formula	system	functional	remark	result
GaMe3 adsorbed on TiN(111), with a full layer of O in the places of the next N	1.08 intact molecules per nm²	r2SCAN+rVV10	an idealized termination; at best metastable, as a reacted form is lower in r2SCAN+rVV10	length of the shortest adsorbate-to-surface Ga-O bond 2.57 Å
GaMe3 adsorbed on α-quartz SiO2(0001) with 9.7 geminal silanols per nm²	coverage 0.70 per nm², intact	r2SCAN+rVV10	-	length of the shortest adsorbate-to-surface Ga-O bond 2.23 Å; largest change in Ga-C bond length on adsorption 0.039 Å
GaMe3 adsorbed on amorphous InGaZnO4 with 6.9 OH per nm²	0.86 intact molecules per nm²	r2SCAN+rVV10	one small patch, and a learned potential made the glass; the surface is metastable, as it has a lower form; at best metastable, as a reacted form is lower in r2SCAN+rVV10	length of the shortest adsorbate-to-surface Ga-O bond 2.06 Å; largest change in Ga-C bond length on adsorption 0.036 Å
GaI$_{3}$ bound to hydroxylated α-Al$_{2}$O$_{3}$(0001), areal density of bridging OH 15.3/nm²	0.73 intact molecules per nm²	r2SCAN+rVV10	-	length of the shortest adsorbate-to-surface Ga-O bond 1.93 Å; minimum H-bond length, surface O-H···I (H···acceptor distance) 2.49 Å; largest change in Ga-I bond length on adsorption 0.104 Å